Simulation summary

Y2ScAlO6 in P-6m2, on the lattice of La2ScAlO6 by AM05 -> theoretical direct band gap 3.113 eV
orthorhombic ordered VTa0.5Nb0.5O4 in Immm, orthorhombic, spins ferromagnetic by DFT (r2SCAN) -> mean density of states in a window of roughly ±0.4 eV centred on E_F 0.395 states/eV per atom, spin polarisation near the Fermi level 92.36 %, highest spin moment of any atom 1.771 μ_B
HfSTe, two-dimensional crystal by DFT (PBE) (remark: doubtful) -> E_vac − E_CBM 5.20 eV
trigonal HfCrC in P3m1, trigonal, on the lattice of HfMoC by DFT (r2SCAN) -> mean density of states in a window of roughly ±0.2 eV centred on E_F 0.393 states/eV per atom, ⟨v_F⟩ 2.877 10⁵ m/s, spin polarisation near the Fermi level -45.49 %, highest spin moment of any atom 2.382 μ_B
rhombohedral Li2SnWSe6 in R3, rhombohedral by PET-OMat-S (machine-learned potential) -> cell volume per atom 25.7 A^3/atom
cubic InB3N4 in P-43m, cubic by vdW-DF2 -> C44 126.5 GPa, ν_H 0.262, H_V (empirical estimate) 19.46 GPa, longitudinal sound velocity v_l (polycrystalline) 9.078 km/s, S-wave velocity of the polycrystalline material 5.156 km/s, Debye temperature from elastic wave velocities 829.7 K
alpha-Si3N4, -3.6% biaxial strain in the (0001) plane, other dimensions held by DFT (PBEsol) -> static dielectric constant ε_0 8.3; vs measured: unstrained Si3N4 (α, P31c): static permittivity 7.68 (CVD, at 35 GHz, density 3.15 g/cm3)
orthorhombic CoAgSi2 in Pmn21, orthorhombic by DFT (PBEsol) -> formation energy -0.05 eV atom⁻¹
orthorhombic ordered In0.5Al0.5As0.5Sb0.5 in Pmm2, orthorhombic by DFT (PBEsol) -> lattice parameter a 4.300 Å, b 4.342 Å, c lattice constant 6.106 Å, calculated density 4.930 g/cm^3, average nearest-neighbor distance ⟨d_NN⟩ 2.584 Å, shortest In nearest-neighbour distance 2.654 Å
NiO in F-43m by DFT (LDA) -> magnetic moment per atom 0.61 μB/atom
AuAsP2O7 in C2 by DFT (PBEsol) -> cell volume per atom 12.9 A^3/atom
rhombohedral ordered Al0.5In0.5 in R-3m, rhombohedral by PET-OMat-S (machine-learned potential) (remark: doubtful: it relaxed to a cell whose proportions differ from the given one's by over 8%) -> G_Hill 6.75 GPa, aggregate Young's modulus Y (VRH) 19.31 GPa, ΔE relative to P4/mmm 11.25 meV/atom, ν_H 0.430, longitudinal sound velocity v_l (polycrystalline) 3.210 km/s, S-wave velocity of the polycrystalline material 1.127 km/s